{"compound": "SnPb3Se2Te2", "space_group": "P4mm, #99", "method": "PET-OMat-S (machine-learned potential)", "min. optical phonon freq. at Γ (imag. as negative) [cm⁻¹]": -67.46}
{"compound": "Mg2PbSe2Te", "space_group": "Immm, #71", "method": "PET-OMAD-S (machine-learned potential)", "min. optical phonon freq. at Γ (imag. as negative) [cm⁻¹]": -100.8}
{"compound": "RuAl5", "space_group": "P4/mmm", "method": "DFT (PBEsol)", "min. optical phonon freq. at Γ (imag. as negative) [cm⁻¹]": 100.2}
{"compound": "Al2WTi3", "space_group": "P4/mmm, #123", "method": "PET-OMat-S (machine-learned potential)", "min. optical phonon freq. at Γ (imag. as negative) [cm⁻¹]": 136.4}
{"compound": "SnMg2SiN4", "space_group": "I-4, #82", "method": "PBEsol+D3", "min. optical phonon freq. at Γ (imag. as negative) [cm⁻¹]": 220.4}
{"compound": "TiCaH4", "space_group": "R-3m, #166", "method": "DFT (r2SCAN)", "min. optical phonon freq. at Γ (imag. as negative) [cm⁻¹]": 172.3}
{"compound": "Ti3Si3CN5", "space_group": "P3m1, #156", "method": "MACE-MPA-0 (machine-learned potential)", "min. optical phonon freq. at Γ (imag. as negative) [cm⁻¹]": -84.58}
{"compound": "CuIrBa2O6", "space_group": "Fm-3m, #225", "method": "DFT (PBEsol)", "min. optical phonon freq. at Γ (imag. as negative) [cm⁻¹]": -240.2}
{"compound": "NiCs2Te2", "space_group": "C2/m, #12", "method": "MACE-MPA-0 (machine-learned potential)", "min. optical phonon freq. at Γ (imag. as negative) [cm⁻¹]": 30.41}
{"compound": "NiPd2CuFe4", "space_group": "P4/mmm, #123", "method": "MACE-MPA-0 (machine-learned potential)", "min. optical phonon freq. at Γ (imag. as negative) [cm⁻¹]": 105.1}
{"compound": "CoRuMoNb", "space_group": "F-43m, #216", "method": "PET-OMat-S (machine-learned potential)", "min. optical phonon freq. at Γ (imag. as negative) [cm⁻¹]": 111.3}
{"compound": "W6TaHf2", "space_group": "C2/m, #12", "method": "PET-OMat-S (machine-learned potential)", "min. optical phonon freq. at Γ (imag. as negative) [cm⁻¹]": 106.7}
{"compound": "CdMg3N2O", "space_group": "P4/mmm, #123", "method": "DFT (PBEsol)", "min. optical phonon freq. at Γ (imag. as negative) [cm⁻¹]": 109.5}
{"compound": "tin(IV) sulfide (SnS2)", "space_group": "P21/c, #14", "method": "rVV10", "min. optical phonon freq. at Γ (imag. as negative) [cm⁻¹]": 16.93}
{"compound": "Ni3Pt2Ru3Mn2", "space_group": "P4/mmm, #123", "method": "DFT (r2SCAN)", "remark": "doubtful", "min. optical phonon freq. at Γ (imag. as negative) [cm⁻¹]": 53.80}
{"compound": "Si4NbC3N2", "space_group": "R-3m, #166", "method": "SevenNet-0 (machine-learned potential)", "min. optical phonon freq. at Γ (imag. as negative) [cm⁻¹]": -193.6}
{"compound": "cesium tetrathioarsenate (Cs3AsS4)", "space_group": "I-43m, #217", "method": "r2SCAN+D3(BJ)-ATM", "min. optical phonon freq. at Γ (imag. as negative) [cm⁻¹]": 36.39, "average high-frequency dielectric constant": 3.414, "directionally averaged long-wavelength refractive index": 1.848, "Δn (ne − no)": 0.000}
{"compound": "C30H36Br2N2O4", "space_group": "P-1, #2", "system": "under an applied pressure of 1 GPa", "method": "r2SCAN+D3(BJ)", "min. optical phonon freq. at Γ (imag. as negative) [cm⁻¹]": 35.04}
{"compound": "NbMoCr2C2", "space_group": "Pm", "method": "SevenNet-l3i5 (machine-learned potential)", "min. optical phonon freq. at Γ (imag. as negative) [cm⁻¹]": 105.8}
{"compound": "ordered Sn0.5Si6.5C", "space_group": "P-42m, #111", "method": "GFN1-xTB (tight binding)", "min. optical phonon freq. at Γ (imag. as negative) [cm⁻¹]": 53.32}
{"compound": "Cd3MgSeTe3", "space_group": "P3m1, #156", "method": "PET-OMat-S (machine-learned potential)", "min. optical phonon freq. at Γ (imag. as negative) [cm⁻¹]": 25.66}
{"compound": "CdMg3S3Te", "space_group": "R3m", "method": "PET-OMat-S (machine-learned potential)", "min. optical phonon freq. at Γ (imag. as negative) [cm⁻¹]": 60.75}
{"compound": "Sb3As5O14", "space_group": "P-1, #2", "method": "SevenNet-l3i5+D3(BJ) (machine-learned potential)", "min. optical phonon freq. at Γ (imag. as negative) [cm⁻¹]": 49.98}
{"compound": "C12H14Ru", "space_group": "P212121, #19", "method": "r2SCAN+D3(BJ)", "min. optical phonon freq. at Γ (imag. as negative) [cm⁻¹]": 24.46}
{"compound": "Ni7PtSi8", "space_group": "Cm, #8", "method": "PET-OMat-S (machine-learned potential)", "min. optical phonon freq. at Γ (imag. as negative) [cm⁻¹]": 78.67}
{"compound": "SnIrBa", "space_group": "P4/nmm, #129", "method": "PET-MAD-S 1.6 (machine-learned potential)", "min. optical phonon freq. at Γ (imag. as negative) [cm⁻¹]": 62.60}
{"compound": "IrCo3Ag3Cu", "space_group": "P-4m2", "method": "PET-OMat-S (machine-learned potential)", "min. optical phonon freq. at Γ (imag. as negative) [cm⁻¹]": 75.20}
{"compound": "PbCaTe2", "space_group": "P4/mmm, #123", "method": "DFT (PBEsol)", "min. optical phonon freq. at Γ (imag. as negative) [cm⁻¹]": 35.11}
{"compound": "Mg4CsPAs2", "space_group": "P4/mmm, #123", "method": "hybrid DFT (HSE06)", "min. optical phonon freq. at Γ (imag. as negative) [cm⁻¹]": 37.53}
{"compound": "C9H9ClO3", "space_group": "P21", "system": "at 1 GPa", "method": "r2SCAN+D3(BJ)", "min. optical phonon freq. at Γ (imag. as negative) [cm⁻¹]": 32.38}
{"compound": "Gd6As2P3Te", "space_group": "C2/m", "method": "DFT (PBEsol)", "min. optical phonon freq. at Γ (imag. as negative) [cm⁻¹]": 61.89}
{"compound": "Al3MoTi2", "space_group": "Cmmm, #65", "method": "PET-OMat-S (machine-learned potential)", "min. optical phonon freq. at Γ (imag. as negative) [cm⁻¹]": 183.8}